DFT results

We ran HSEsol on orthorhombic CsRbWO4 [No. 62] and found that its enthalpy of formation is -2.2 eV per atom.